[HSE06 on r2SCAN+rVV10 geometries] Pca21-phase Hf0.5Zr0.5O2 doped with 12.5% La and 6.25% Ti (cation-site basis) and containing 3.12% compensating O vacancies (O-site basis), stress-free, one quasi-random Hf13Zr13La4Ti2O62 cell, uniform polarization reversal through the tetragonal structure (remark: not checked against measurements; the tetragonal structure is distorted; the reversed state isn't stable): barrier height to the tetragonal (t) phase = 33.9 meV per formula unit
[r2SCAN + T-matrix and Boltzmann transport] 4H-SiC, Mn_Si, 4H polytype, quasi-cubic (k) Si site, charge -2, 5 unpaired electrons, no free-carrier scattering, 1e20 defects/cm³, 300 K, relaxation-time approximation (remark: this method missed its lab check on dopants that give free carriers; the defect's scattering is probably a little low; leaves out scattering by the defect's spin or reorientation): frequency up to which the spectral thermal conductivity integrates to 50% of κ_lat = 2.6 THz, phonon MFP at 50% thermal conductivity accumulation = 1700 nm
[RPBE] MnP-type NiSi (Pnma), Ga_Ni–Va_Ni center, in the lowest form on its migration path (remark: a rival form or path lies close; not checked against measurements): lowest principal value of the force dipole tensor (positive when it dilates the crystal) = 0.1 eV, intermediate principal elastic dipole component (sign convention: positive = expansive) = 2.2 eV, P1 (elastic dipole principal values ordered P1 ≥ P2 ≥ P3, positive for dilatation of the crystal) = 5.8 eV
[harmonic transition-state theory on rev-vdW-DF2] I transfer from Al(Me-amd)I* to the Al/Ni-terminated NiAl(110) surface to give Al(Me-amd)* and I*, Me-amd: N,N'-dimethylacetamidinate (remark: this method missed its lab check on barriers; the saddle has no imaginary mode on a rigid slab): log₁₀ of the forward rate constant kf (s⁻¹) at 200 °C = 11.8, log₁₀ of the forward rate constant kf (s⁻¹) at 300 °C = 12.1, log₁₀ of the forward rate constant kf (s⁻¹) at 400 °C = 12.3, log10 kb (s⁻¹ per site, unit coverages) at 300 °C = 10.9
[ωB97M-V/C-PCM//B3LYP-D4] HF2⁻ attack on a SiH2(GeH3)-GeH3 cluster representing SiGe with Si–Ge bond rupture in aqueous medium, 3 further explicit waters, etchant at 1 mol/L, associative path (remark: this method missed its lab check): Gibbs free energy of association of the separated reactants into the reactant complex at 25 °C = 40.9 kJ/mol, ΔG of TS1 for Si-F bond formation at 25 °C with respect to the separate reactants = 53.9 kJ/mol, relative free energy ΔG of the adduct IM1 at 25 °C (separated reactants taken as zero) = 50.7 kJ/mol, free energy of intermediate 2, with the bond cleaved and a new group on the centre, relative to the isolated reactants at 25 °C = 71.1 kJ/mol, relative Gibbs energy of TS3 at 25 °C (Si-F bond formation and H transfer, separated reactants = 0) = 77.7 kJ/mol, G(Int3) − G(separated reactants) at 25 °C (Int3: bond cleaved, new group on the centre) = 79.7 kJ/mol
[transition-state theory on optB88-vdW//r2SCAN+rVV10] bare Mo(110) surface, bis(ethylbenzene)molybdenum adsorbed on a full inhibitor layer of bis(dimethylamino)dimethylsilane (bound by SiMe2(NMe2)2 → SiC6H17N2* + ½ H2; 2.0 per nm²), less one molecule per cell,, 1.54 nm² cell (remark: not checked against measurements; a structure isn't fully relaxed; with estimated vibrations): Arrhenius E_des for intact molecular desorption at 250 °C = 2.44 eV, log10 of the rate coefficient for molecular desorption in s⁻¹ at 150 °C = -10.0, log10 of the rate coefficient for molecular desorption in s⁻¹ at 250 °C = -4.4, log10 of the rate coefficient for molecular desorption in s⁻¹ at 350 °C = -0.7
[r²SCAN] Sr,Ta-codoped polar orthorhombic ZrO2 (Pca2₁) with 3.12% Sr and 6.25% Ta on the cation sites, stress-free, one quasi-random Zr29Ta2SrO64 cell, single domain, axis 1 the long one and 3 along the polarization as counted from fluorite (remark: not checked against measurements): stiffness tensor element c11 = 332 GPa, stiffness tensor element c22 = 373 GPa, stiffness tensor element c33 = 363 GPa, stiffness tensor element c23 = 123 GPa, stiffness tensor element c13 = 97 GPa, stiffness tensor element c12 = 129 GPa
[HSE06 ΔSCF on r2SCAN geometries] m-HfO2, In_Hf, charge -1, atom: Hf with 7 O at 1.99 to 2.27 Å, 3.9 Å from the defect (remark: such values missed their lab check, which had only other elements; the frozen core may make Hf's shifts 10 to 20% too large): binding-energy shift of the Hf 4f photoemission peak from its position in the defect-free material = -0.31 eV
[HSE06 (relaxed in HSE06)] interstitial Cl in amorphous In-Zn oxide (In:Zn = 1:1), at a site where it rests at charge -1 as a chloride ion, with Cl bonded to In at 2.51 Å, Zn at 2.57 Å, Zn at 2.69 Å, Zn at 2.75 Å, Fermi level at the conduction band minimum, against ½Cl2 (remark: a learned potential made the glass; not checked against measurements; one site in one model): formation energy in charge state -1 = 0.07 eV
[LDA on r2SCAN+rVV10 geometries] Cr_Al at the 180° domain wall parallel to (21-30) in hexagonal wurtzite AlN, an IDB* with a kink every 2½ cells, whose step moves those kinks, charge 0, one defect per 82 Å² of wall (remark: not checked against measurements): domain-wall propagation barrier in the absence of the defect, at equal wall area = 0.977 eV
[rev-vdW-DF2] H loss from adsorbed CH3O to give HCHO* and H* on β-Mo2N(001) with Mo/N termination (remark: not checked against measurements): reaction energy with each species adsorbed separately = -0.41 eV
[rev-vdW-DF2 on r2SCAN+rVV10 geometries] fluorosilicate glass (SiOF) with 7 atomic percent fluorine (model composition Si36F8O68), one Ar atom, at one cell's bottleneck, centred 2.44 Å from the nearest atom of the undisturbed glass, closest contact Ar to F 2.76 Å (remark: not checked against measurements; the glass is a bond-switching model): permeation activation energy EP (maximum along the most favorable pathway through the glass, measured from the free gas) = 0.42 eV, Ea for diffusion (highest transition state on the easiest route through the glass vs. the most stable site) = 0.65 eV
[r²SCAN] O at an interstitial site in amorphous In-Ga-Zn oxide (In:Ga:Zn = 3:2:1 at. ratio), charge 0, as a peroxide ion, with O bonded to Ga at 1.86 Å, In at 2.18 Å, and O bonded to Ga at 2.16 Å, In at 2.17 Å (remark: a learned potential made the glass): distance between the two bonded oxygen atoms = 1.467 Å, ω_max of the defect (harmonic, host fixed) = 904 cm-1, average Bader effective charge of the O in question = -0.70 e
[rev-vdW-DF2] antiparallel HfS2 homobilayer with the stacking sequence AbC CbA, at -2% biaxial strain, sites lettered from the bottom, anions in capitals (remark: not checked against measurements; sensitive to the choice of valence shells): E_tot − E_tot(AbC AcB stacking) = 58.61 meV per unit cell, vertical distance between the nearest atomic planes of adjacent layers = 3.466 Å
[optB88-vdW//r2SCAN+rVV10] bare W(110) surface, reaction HfCp2Me2 → Hf(C5H5)2Me* + Me* (HfCp2Me2 = bis(cyclopentadienyl)dimethylhafnium) at a full inhibitor layer of aniline (bound by aniline → C6H6N* + ½ H2; 2.0 per nm²), 1.48 nm² cell (remark: not checked against measurements; from a constrained structure, not a true saddle): TS energy relative to separated reactants = 0.88 eV, ΔE‡ (from the adsorbed state) = 1.91 eV, change in transition-state energy on inhibition, inhibited minus uninhibited, most favourable site on each surface = 2.44 eV
[r2SCAN ΔSCF] In-Zn-O in the amorphous phase (In:Zn at. ratio 1:3), hydroxyl's O at interstitial H (charge -1; with two electrons trapped on metals) (remark: a learned potential made the glass; most sites may ionize in a larger cell; some sites include a lasting rearrangement of the glass; most sites are probably less stable than at charge +1): 1-standard-deviation spread of the O 1s XPS chemical shift over 16 sites = 0.48 eV
[PBEsol] Mo_6 on ML 1T-PtSe2, lowest form found, unreacted with the surface (remark: the same calculation in r2SCAN+rVV10 missed its lab check; a larger cell may hold a lower, longer shape; rests on an intact structure that is metastable against reacting with the surface; a cluster reacted with the surface in this method; the flat form isn't level): per-atom energy with the bulk metal as zero = 2.35 eV, average energy per atom needed to remove all atoms of the cluster from the surface to vacuum as free atoms = 4.77 eV, reaction energy for dissociation into adsorbed fragments of 4 and 2 atoms = 4.85 eV, reaction energy for dissociation into adsorbed fragments of 3 and 3 atoms = 4.41 eV
[PBEsol on r2SCAN+rVV10 geometries] anatase TiO2 with 4 Ga for Ti and 4 Ta for Ti in 8 formula units, lowest arrangement found, stress-free, space group P2/c, the ideal anatase cell's axes a ≤ b (remark: this method missed its lab check): electronic dielectric constant along a = 4.48, ion-clamped dielectric constant along b = 4.48, cc component of the high-frequency dielectric tensor ε∞ = 4.50
[a collision-limit estimate on ωB97M(2)//PBE0-D3(BJ)] gas-phase reaction Zr(NH2)4 → Zr(NH2)3 + NH2 (remark: not checked against measurements): log10 of an upper bound on the high-pressure rate constant in s⁻¹ at 200 °C = -28.1, log10 of an upper bound on the high-pressure rate constant in s⁻¹ at 300 °C = -20.1, log10 of an upper bound on the high-pressure rate constant in s⁻¹ at 400 °C = -14.5
[r2SCAN+rVV10] gadolinium-doped wurtzite AlN (16.7% of cation sites), (0001) film at 0% biaxial strain, one quasi-random Al40Gd8N48 cell, single domain (remark: not checked against measurements): stiffness tensor element c11 = 312 GPa, stiffness tensor element c12 = 137 GPa, stiffness tensor element c13 = 115 GPa, stiffness tensor element c33 = 302 GPa, stiffness tensor element c44 = 92 GPa
[transition-state theory on ωB97M(2)//PBE0-D3(BJ)] gas-phase reaction SiH3(NHiPr) → SiH4 + HN=CMe2 (remark: not checked against measurements): log10 of the high-pressure-limit rate constant in s⁻¹ at 200 °C = -21.4, log10 of the high-pressure-limit rate constant in s⁻¹ at 300 °C = -15.4, log10 of the high-pressure-limit rate constant in s⁻¹ at 400 °C = -11.1
[RPBE] the Al-terminated θ-CuAl2(110) / 4 atomic planes of rock-salt TiN(001) / Al-terminated θ-CuAl2(110) junction, listed from the bottom up, matched at 5:12:5 surface cells, strained by up to 2.8%, each crystal's close-packed rows turned from the last one's by 16° then 16° (remark: the same calculation in r2SCAN missed its lab check; an idealized interface; a lower structure may exist): work of adhesion of the top CuAl2 on TiN = 0.74 J m⁻²
[r2SCAN+rVV10//rev-vdW-DF2] CCO(a) → C2(a) + O(a) on the Ru(0001) surface with a preadsorbed oxygen density of 13.8 atoms/nm², 1.02 nm² cell (remark: not checked against measurements): reaction energy with each species adsorbed separately = 3.54 eV
[HSE06] Si dangling bond back-bonded to three O atoms near the interface of SiO2 on the polar (0001) and (000-1) faces of 4H-SiC, 4.6 Å into the amorphous SiO2 from interface 1, the Si face, (0001), of 4H-SiC against SiO2, total charge 0, reaction: Si-Cl + H2O → Si-OH + HCl (remark: one path at one site in one model; the bonds that change differ from those named; an end point may not be fully relaxed; not checked against measurements): forward activation energy = 1.32 eV
[RPBE//rev-vdW-DF2] Co(CH2CHCH2)(CO)3* + H* → Co(CO)3* + CH3CHCH2* step on the (100) surface of CoSi with mixed Co/Si termination (remark: the saddle is only one stage's, and another may be higher; DFT didn't follow the whole path): Ea relative to separately adsorbed reactants = 0.65 eV
[r2SCAN + Boltzmann transport with a constant mean free path] Ti3Ni4 (R-3), r2SCAN structure (remark: this method missed its lab check): nH(295 K) from the magnitude of the mean Hall coefficient = 2.51 ×10²² cm⁻³, Hall mobility μH at 295 K per nanometer of mean free path = 1.45 cm2/V·s
[rev-vdW-DF2] adsorption layer of NH3 on the (210) facet of TiSi (silicon termination, cell edges b < c < a), 0.97 nm² cell: work function Φ at 1.0 nm⁻² = 3.73 eV, Bader net charge per adsorbed species (mean) at 1.0/nm² = 0.05 e, work function Φ at 2.1 nm⁻² = 3.06 eV, Bader net charge per adsorbed species (mean) at 2.1/nm² = 0.02 e, work function Φ at 3.1 nm⁻² = 2.55 eV, Bader net charge per adsorbed species (mean) at 3.1/nm² = 0.00 e
[r²SCAN] planar-constrained hexagonal h-GaN with 16.7% of the cations replaced by Dy, stress-free, one quasi-random Ga40Dy8N48 cell (remark: not checked against measurements): ΔE vs. wurtzite (B4) = 372.4 meV per formula unit
[scalar-relativistic ωB97M-V] isolated neutral Cr–Ga diatomic system, lowest electronic state found, relative to the separate atoms (remark: not checked against measurements): V(r = 2 Å) = 0.699 eV, V(r = 2.2 Å) = -0.510 eV, V(r = 2.4 Å) = -1.019 eV
[LAK on r2SCAN geometries] In-Ga-O in the amorphous phase (In:Ga at. ratio 1:1), O atom (bonded to 1 In and 2 Ga; 3.13 Å from the defect) at interstitial H (charge -1; as a hydroxyl; nearest metals Ga at 2.6 Å, In at 2.6 Å, In at 2.6 Å, In at 2.7 Å and In at 3.2 Å) (remark: such values missed their lab check; a learned potential made the glass; it may ionize in a larger cell; metals trap two of the electrons, and in HSE06 such forms are almost never as stable as charge +1; the sign means little, as η is near 1): ¹⁷O NMR quadrupolar coupling parameter C_Q = 3.80 MHz
[r2SCAN with spin–orbit coupling + Boltzmann transport] LaPd (Cmcm) (remark: the same calculation in r2SCAN missed its lab check): a-axis electron mean free path at 295 K, ρλ/ρph = 5.44 nm, electron mean free path in the b direction at 295 K, as the ρλ product over the electron-phonon resistivity = 5.40 nm, c-axis electron mean free path at 295 K, ρλ/ρph = 5.31 nm, a-axis electron mean free path at 295 K (current-weighted average) = 5.82 nm, current-weighted electron mean free path along the b axis at 295 K = 5.60 nm, c-axis electron mean free path at 295 K (current-weighted average) = 5.51 nm
[HSE06] HfSiO4 (I41/amd), Si on Hf's site, charge -1, spin 1/2, about C1 symmetry: total spin-up minus spin-down population of the Hf atoms = 0.01 electrons, total spin-up minus spin-down population of the O atoms = 0.35 electrons, total spin-up minus spin-down population of the Si atoms = 0.64 electrons